γ-Nb$_{4}$N$_{3}$ by PBE (remark: doubtful: it includes the strain energy of another functional's geometry) → formation energy -1.16 eV per atom
Al2NP (P3m1) by PBE → lowest optical phonon at the zone centre (negative if imaginary) 64.37 cm⁻¹
B20 RuSi, +3% uniaxial strain along [111], other dimensions held by PET-OMat-S (machine-learned potential) → lowest optical phonon at the zone centre (negative if imaginary) 139.8 cm⁻¹
IrPdNi2Si4 (Pm) by SevenNet-0 (machine-learned potential) (remark: doubtful: it relaxed to a cell whose proportions differ from the given one's by over 8%) → bulk modulus 161 GPa
monoclinic Hf$_{3}$VO$_{8}$ (C2/m) by PBEsol → largest spin moment on one atom 0.804 μB
ZrVP2Cl2, sheet by AM05 → computed band gap 0.00 eV
trigonal Hf$_{2}$ZrS$_{6}$ (P$\bar{3}$m1), +1.5% uniaxial strain along [1-100] by PBE+D3(BJ) → energy relative to the unstrained cell 2.021 meV/atom, uniaxial stress, positive in tension 1.980 GPa
orthorhombic TiFeO$_{4}$ (C222), -0.75% uniaxial strain along [110] by PBEsol → density of states within about 0.4 eV of the Fermi level 0.406 states/eV per atom, largest spin moment on one atom 2.069 μB, energy relative to the unstrained cell 0.299 meV/atom, uniaxial stress, positive in tension -1.054 GPa
monoclinic In$_{3}$Al$_{2}$As$_{5}$ (Cm), +1.5% biaxial strain in the (001) plane, other dimensions held by SevenNet-0 (machine-learned potential) → energy relative to the unstrained cell 4.248 meV/atom, mean in-plane stress, positive in tension 1.625 GPa
La2ScFeO6 (P4/mmm) by SevenNet-l3i5 (machine-learned potential) (remark: without LO-TO splitting) → highest zone-center phonon 713 cm⁻¹
triclinic ScNb$_{2}$VB$_{4}$ (P1), P1 order with 59% unlike pairs by revPBE (remark: doubtful: it includes the strain energy of another functional's geometry) → formation energy -0.70 eV per atom
trigonal MgAl$_{2}$CGe (P3m1), -2.4% uniaxial strain along [0001] by PET-OMat-S (machine-learned potential) → volume 15.5 Å³ per atom